Formula	Space group	Method	Remark	Result
TaMo2N3	P-31m, no. 162	PET-MAD-S 1.6 (machine-learned potential)	-	Voigt–Reuss–Hill shear modulus 169.2 GPa; Young's modulus E in the Hill approximation 423.7 GPa; elastic modulus C11 435.1 GPa; elastic modulus C12 183.2 GPa; elastic modulus C13 196.8 GPa; elastic modulus C33 557.0 GPa
Ti4Nb3	I4/mmm, no. 139	MACE-MPA-0 (machine-learned potential)	doubtful: it relaxed to a cell whose proportions differ from the given one's by over 8%	Voigt–Reuss–Hill shear modulus 20.73 GPa; Young's modulus E in the Hill approximation 58.06 GPa; elastic modulus C11 126.2 GPa; elastic modulus C12 94.82 GPa; elastic modulus C13 80.09 GPa; elastic modulus C33 118.2 GPa
Ag3TeSeS2F	Cm, no. 8	SevenNet-0 (machine-learned potential)	-	Voigt–Reuss–Hill shear modulus 4.47 GPa; Young's modulus E in the Hill approximation 12.66 GPa; maximum phonon frequency at Γ (simulation cell) 309.5 cm-1; isotropic Poisson ratio (VRH) 0.415; longitudinal wave velocity of the polycrystalline aggregate 2.431 km/s; v_t (polycrystal) 0.926 km/s
MoNiGe	Pnma	PET-OMat-S (machine-learned potential)	-	Voigt–Reuss–Hill shear modulus 72.95 GPa; Young's modulus E in the Hill approximation 195.6 GPa; maximum phonon frequency at Γ (simulation cell) 295.1 cm-1; isotropic Poisson ratio (VRH) 0.341; longitudinal wave velocity of the polycrystalline aggregate 5.717 km/s; v_t (polycrystal) 2.811 km/s
SrCaSi	P4/nmm, no. 129	r2SCAN	doubtful: the differences between the cells may be largely numerical noise or rounding	Voigt–Reuss–Hill shear modulus 20.80 GPa; Young's modulus E in the Hill approximation 52.01 GPa; elastic modulus C44 17.94 GPa
NbPd4	I4/m, no. 87	SevenNet-l3i5 (machine-learned potential)	-	Voigt–Reuss–Hill shear modulus 55.25 GPa; Young's modulus E in the Hill approximation 151.8 GPa; elastic modulus C11 253.5 GPa; elastic modulus C12 155.8 GPa; elastic modulus C13 184.4 GPa; elastic modulus C33 246.7 GPa
SrGeF6	Fm-3m, no. 225	PBEsol	-	Voigt–Reuss–Hill shear modulus 20.69 GPa; Young's modulus E in the Hill approximation 55.03 GPa; elastic modulus C11 140.4 GPa; elastic modulus C12 10.62 GPa; elastic modulus C44 7.17 GPa
As4Te3S3	Cm	PET-OMat-S+D3(BJ) (machine-learned potential)	-	Voigt–Reuss–Hill shear modulus 20.67 GPa; Young's modulus E in the Hill approximation 51.71 GPa; maximum phonon frequency at Γ (simulation cell) 316.5 cm-1; excess enthalpy over a mechanical mixture of C2/m As2Te3 and C2/m As2S3 34.65 meV atom⁻¹; isotropic Poisson ratio (VRH) 0.251
Hf3Zr3S2Se10	Cm, no. 8	PET-OMAD-S+D3(BJ) (machine-learned potential)	-	Voigt–Reuss–Hill shear modulus 32.38 GPa; Young's modulus E in the Hill approximation 77.98 GPa; maximum phonon frequency at Γ (simulation cell) 302.5 cm-1; isotropic Poisson ratio (VRH) 0.204
NiAgCu2	R3m, no. 160	EAM (force field)	-	Voigt–Reuss–Hill shear modulus 30.93 GPa; Young's modulus E in the Hill approximation 85.31 GPa; elastic modulus C11 155.8 GPa; elastic modulus C12 89.52 GPa; elastic modulus C13 88.27 GPa; elastic modulus C33 231.0 GPa
ZnCdGe2N4	Pc, no. 7	SevenNet-0 (machine-learned potential)	-	Voigt–Reuss–Hill shear modulus 69.39 GPa; Young's modulus E in the Hill approximation 180.1 GPa; maximum phonon frequency at Γ (simulation cell) 706.1 cm-1; excess enthalpy over a mechanical mixture of Pna21 ZnGeN2 and Pna21 CdGeN2 19.67 meV atom⁻¹; isotropic Poisson ratio (VRH) 0.298; longitudinal wave velocity of the polycrystalline aggregate 6.229 km/s
In8AlGaAs10	Cm, no. 8	MACE-MPA-0+D3(BJ) (machine-learned potential)	-	Voigt–Reuss–Hill shear modulus 22.34 GPa; Young's modulus E in the Hill approximation 59.64 GPa; maximum phonon frequency at Γ (simulation cell) 347.0 cm-1; excess enthalpy over a mechanical mixture of Imm2 In4AlAs5 and Imm2 In4GaAs5 0.143 meV atom⁻¹; isotropic Poisson ratio (VRH) 0.335; Vickers hardness (empirical model) 3.373 GPa
SnGe2SiS8	P2, no. 3	PET-OMat-S (machine-learned potential)	-	Voigt–Reuss–Hill shear modulus 13.35 GPa; Young's modulus E in the Hill approximation 31.88 GPa; maximum phonon frequency at Γ (simulation cell) 521.7 cm-1; isotropic Poisson ratio (VRH) 0.194; longitudinal wave velocity of the polycrystalline aggregate 3.485 km/s; v_t (polycrystal) 2.147 km/s
Ti3ZnN	P63/mmc	PET-OMAD-S (machine-learned potential)	-	Voigt–Reuss–Hill shear modulus 67.27 GPa; Young's modulus E in the Hill approximation 173.2 GPa; elastic modulus C11 250.8 GPa; elastic modulus C12 78.68 GPa; elastic modulus C13 74.48 GPa; elastic modulus C33 265.7 GPa
SrCaAuN	Cmcm, no. 63	PBEsol	-	Voigt–Reuss–Hill shear modulus 33.17 GPa; Young's modulus E in the Hill approximation 83.71 GPa; isotropic Poisson ratio (VRH) 0.262; longitudinal wave velocity of the polycrystalline aggregate 3.916 km/s; v_t (polycrystal) 2.225 km/s; Debye temperature derived from elastic moduli 267.0 K
Co3Cu4	R-3m, no. 166	MACE-MPA-0 (machine-learned potential)	-	Voigt–Reuss–Hill shear modulus 71.86 GPa; Young's modulus E in the Hill approximation 187.8 GPa; elastic modulus C11 302.8 GPa; elastic modulus C12 133.7 GPa; elastic modulus C13 78.99 GPa; elastic modulus C33 279.9 GPa
LaBiPbSnO6	R3, no. 146	PBEsol	-	Voigt–Reuss–Hill shear modulus 27.29 GPa; Young's modulus E in the Hill approximation 73.58 GPa; elastic modulus C11 185.9 GPa; elastic modulus C12 127.8 GPa; elastic modulus C13 59.63 GPa; elastic modulus C33 59.05 GPa
TaCo4Ga3	I4/mmm, no. 139	PET-OMat-S (machine-learned potential)	-	Voigt–Reuss–Hill shear modulus 73.00 GPa; Young's modulus E in the Hill approximation 191.5 GPa; elastic modulus C11 287.4 GPa; elastic modulus C12 80.99 GPa; elastic modulus C13 140.4 GPa; elastic modulus C33 225.6 GPa
CaScNi2Al4	Amm2, no. 38	PET-OMat-S (machine-learned potential)	-	Voigt–Reuss–Hill shear modulus 46.55 GPa; Young's modulus E in the Hill approximation 117.4 GPa; isotropic Poisson ratio (VRH) 0.261; longitudinal wave velocity of the polycrystalline aggregate 6.179 km/s; v_t (polycrystal) 3.512 km/s; Debye temperature derived from elastic moduli 451.5 K
Hf2PdNiSi2	R3m, no. 160	MACE-MPA-0 (machine-learned potential)	-	Voigt–Reuss–Hill shear modulus 55.77 GPa; Young's modulus E in the Hill approximation 149.2 GPa; elastic modulus C11 226.0 GPa; elastic modulus C12 116.3 GPa; elastic modulus C13 114.7 GPa; elastic modulus C33 238.2 GPa
IrPdPtAgO6	R3, no. 146	HSE06	-	Voigt–Reuss–Hill shear modulus 54.77 GPa; Young's modulus E in the Hill approximation 149.8 GPa; elastic modulus C11 294.8 GPa; elastic modulus C12 184.8 GPa; elastic modulus C13 145.9 GPa; elastic modulus C33 207.7 GPa
Hf3Ti5N8	R-3m, no. 166	PET-OMat-S (machine-learned potential)	-	Voigt–Reuss–Hill shear modulus 153.3 GPa; Young's modulus E in the Hill approximation 384.9 GPa; elastic modulus C11 457.9 GPa; elastic modulus C12 157.8 GPa; elastic modulus C13 172.0 GPa; elastic modulus C33 438.1 GPa
TaNbIn	I4mm, no. 107	PET-OMAD-S (machine-learned potential)	-	Voigt–Reuss–Hill shear modulus 50.77 GPa; Young's modulus E in the Hill approximation 136.1 GPa; elastic modulus C11 188.3 GPa; elastic modulus C12 162.4 GPa; elastic modulus C13 97.17 GPa; elastic modulus C33 194.4 GPa
Pt6Ni2Al	C2/m	PET-OMat-S (machine-learned potential)	-	Voigt–Reuss–Hill shear modulus 72.03 GPa; Young's modulus E in the Hill approximation 194.5 GPa; isotropic Poisson ratio (VRH) 0.350; longitudinal wave velocity of the polycrystalline aggregate 4.297 km/s; v_t (polycrystal) 2.064 km/s; Debye temperature derived from elastic moduli 284.3 K